Calculated properties

Compound	Space group	System	Functional	Remark	Result
Cs2TlCl3	Immm	(001) biaxial strain, ε = -0.75%	HSE06	-	atomic volume 40.1 A^3/atom
Sr2WO5	C2/c	(001) biaxial strain, ε = -2.4%	HSE06	-	d_max from W to its first coordination shell 1.979 Å; out-of-plane strain normal to (001) 1.311 %
Ta8Au	I4/mmm	-	PBEsol	-	lowest q = 0 optical phonon frequency ν_opt (minus sign if imaginary) 83.48 cm⁻¹
Ag2HgGeTeSSe2	P1	-	PBEsol	-	polycrystalline shear wave velocity 1.480 km/s; Debye temperature (elastic) 167.3 K
Zn2SnO4 (dizinc stannate)	Cmmm	-	HSE06	-	computed minimum direct band gap 2.624 eV
Ta3MoN4	P-6m2	-	PET-OMAD-S (machine-learned potential)	-	atomic volume 10.5 A^3/atom
BeCN2	I-4m2	-	LDA	-	computed minimum direct band gap 3.861 eV
In2SnS	I-42d	-	HSE06	-	atomic volume 31.0 A^3/atom
Cu2HgSnSTe2Se	Cm	-	PBEsol	-	Debye temperature (elastic) 197.8 K
K2CdSiS4	I-42m	-	PBEsol	-	bulk modulus 28 GPa
MgZn2SSeTe	P1	-	PBEsol	-	G_Hill 22.15 GPa; Young's modulus (Voigt–Reuss–Hill average) 58.70 GPa; highest Gamma-point phonon wavenumber of the calculated cell 342.9 cm⁻¹; energy relative to the composition-weighted average of Zn3SSeTe and Mg3SSeTe in their Cm forms 19.46 meV atom⁻¹; Poisson's ratio from the Hill-averaged bulk and shear moduli 0.325; longitudinal acoustic velocity (polycrystalline average) 4.359 km/s
MoNi	P4/mmm	constrained to the MoIr lattice	HISS	doubtful	net magnetization 0.44 μ_B/atom
BaHfN2	I-42d	-	PBEsol	-	bulk modulus 89 GPa
GdSnO	C2/m	-	HSE06	-	net magnetization 0.00 μ_B/atom
B11 TiAu	-	-	HSE06	-	D(E) averaged from about 0.2 eV below to about 0.2 eV above E_F 0.398 states/eV per atom; mean Fermi speed 5.411 10⁵ m/s
ZrVO4	Pc	-	LDA	doubtful: it includes the strain energy of another functional's geometry	E_f -3.25 eV atom⁻¹